Calculated properties

We ran r2SCAN+rVV10 on ZrSnSe4 in Imm2 (temperature: 300 K) and found that its frequency below which heat is carried (50%) is 36 cm-1 and its frequency below which heat is carried (90%) is 81 cm-1.